Calculated properties

Q: What does r2SCAN+rVV10 give for TeSe (No. 1)?
A: The theoretical Eg is 0.7 eV.
Experimentally, Se0.5Te0.5 (alloy, P3121) has an optical gap of 0.75 eV (approximate, nominal composition, optical absorption).

Task: estimate the r2SCAN result for the Sc-Mg-Pt-Ga compound ScMgPt2Ga2 (No. 164).
Answer: theoretical Eg 0.0 eV

Q: What does r2SCAN+rVV10 give for nickel cobalt palladium selenide (Ni4Co2PdSe12) (No. 12)?
A: The theoretical Eg is 0.0 eV.

Q: What does r2SCAN give for Pd4Sr2AsP3 (No. 115)?
A: The theoretical Eg is 0.0 eV.

Task: estimate the HSE06 result for calcium yttrium silver selenide (CaYAgSe3) (No. 63).
Answer: theoretical Eg 2.1 eV

Q: What does HSE06 give for francium manganese fluoride (Fr2MnF5) (No. 123)?
A: The theoretical Eg is 4.1 eV.

Q: What does r2SCAN+rVV10 give for calcium tin selenide (CaSnSe2) (No. 123)?
A: The theoretical Eg is 0.0 eV.

Q: What does HSE06 give for NiRuPt2 (Pmmm)?
A: The theoretical Eg is 0.0 eV.